Computed values

At the optB88-vdW level, a (110)-cut slab of Hf-Au compound Hf2Au (thickness ~9 Å, Cd replacing the outermost Au atoms) shows a vacuum work function of 4.0 eV. According to PBE, the (11-20) surface of TlBiSeTe (space group R3m) (8.7 Å film) has an ionization potential of 4.5 eV. According to PBE, a neutral native silicon interstitial in C1 Ge1 Si1 Sn1 (space group Pm, monoclinic) (vs. pure elements, 24 atoms/cell) has a ΔEf of 3.7 eV. At the MACE-MPA-0 (machine-learned potential) level, the (110) surface of CsCl-type MgRh (space group Pm-3m) (8.7 Å film) shows a surface energy σ of 1.5 J m-2.